PBE predicts that the full-Heusler TiCo2Sn(110) surface (thickness t = 6.4 Å) (remark: doubtful: it includes the strain energy of another functional's geometry) has a surface energy of 1.70 J m⁻².

revPBE predicts that the Rb2PdC2(11-20) surface (P-3m1) (thickness t = 5.3 Å) has a conduction band minimum below the vacuum level of 0.75 eV.

PBE predicts that the (10-10) surface of MnBi (P63/mmc) (11.2 Å film) has a net magnetization of 1.78 μ_B/atom.

PBE gives a substitutional Zn dopant in 3C-metallic silver (site fraction 1/27) (remark: doubtful) a substitution energy of -0.26 eV.